{"formula": "LaHfNO2", "sg": "I2_12_12_1", "case": "under an applied pressure of 2.5 GPa", "xc": "GGA-PBEsol", "H − H(Pmma) [meV/atom]": -125.2}